Yttrium on the aluminum site next to lithium on the aluminum site in w-AlN (charge -1, spin 1/2, about Cs symmetry, nucleus: Y with 5 N at 2.15 to 2.70 Å, part of the defect, 2.16 Å from the atom with the most spin) was studied in r2SCAN on HSE06 geometries (remark: the isotropic part lacks core polarization), where its A_iso(⁸⁹Y) equals -6.50 MHz and its A_dip(⁸⁹Y) (A∥ = A_iso + 2A_dip) equals -5.86 MHz.
Tin on the yttrium site in cubic Y₂O₃ (charge 0, spin 1/2, on the Y site with 6 O at a mean 2.28 Å, about S6 symmetry, nucleus: Y with 6 O at 2.25 to 2.33 Å, 3.51 Å from the atom with the most spin, mean of 6 alike) was studied in r2SCAN on HSE06 geometries (remark: this charge is never the stable one; the isotropic part lacks core polarization), where its A_iso(⁸⁹Y) equals -2.73 MHz and its A_dip(⁸⁹Y) (A∥ = A_iso + 2A_dip) equals -0.11 MHz.
Yttrium on the hafnium site in HfSiO₄ (I4₁/amd) (charge 0, spin 1/2, about C1 symmetry, nucleus: Y with 8 O at 2.21 to 2.39 Å, part of the defect, 4.8 Å from the atom with the most spin) was studied in hybrid DFT (HSE06) (remark: the defect's images may have set the spin's place; the isotropic part lacks core polarization), where its A_iso(⁸⁹Y) equals -1.90 MHz and its A_dip(⁸⁹Y) (A∥ = A_iso + 2A_dip) equals -0.74 MHz.
Yttrium on the hafnium site next to lanthanum on the zirconium site in HfZrO₄ (Pc) (polar orthorhombic phase, Hf and Zr in alternate (001) planes, charge -1, spin 1/2, about C1 symmetry, nucleus: Y with 7 O at 2.19 to 2.31 Å, part of the defect, 4.5 Å from the atom with the most spin) was studied in r2SCAN on HSE06 geometries (remark: this charge is never the stable one; the isotropic part lacks core polarization), where its A_iso(⁸⁹Y) equals -0.08 MHz and its A_dip(⁸⁹Y) (A∥ = A_iso + 2A_dip) equals -0.05 MHz.
Within DD-PBE0 on HSE06 geometries, yttrium on the zirconium site next to nitrogen on the oxygen site in baddeleyite (ZrO₂) (charge -1, spin 1/2, on the O site with 4 Zr at a mean 2.21 Å, about C1 symmetry, nucleus: Y with 6 O at 2.15 to 2.34 Å and 1 N at 2.46 Å, part of the defect, 2.46 Å from the atom with the most spin) (remark: this charge is never the stable one; the isotropic part lacks core polarization) is found to have an A_iso(⁸⁹Y) of -14.7 MHz and an A_dip(⁸⁹Y) (A∥ = A_iso + 2A_dip) of -5.56 MHz.